Formula  Space group  Case  Theory  Result
Ru  P63/mmc, No. 194  Re_Ru at an edge ⟨a⟩ dislocation with a prismatic glide plane, 1/3⟨11-20⟩(1-100) slip system, line direction ξ = [0001], 1 defect per 8.5 Å of line length  GGA-PBEsol  distance between Re and its closest neighboring atom in the bulk 2.63 Å; Lowdin charge of Re, bulk 0.23 e
Zr  P63/mmc, No. 194  rhenium on a zirconium site at an I2-type (0001) stacking fault  r²SCAN  dNN(Re), site closest to fault plane 2.901 Å; distance between Re and its closest neighboring atom, far from the fault 2.791 Å; relaxation volume far from the fault -9.8 Å^3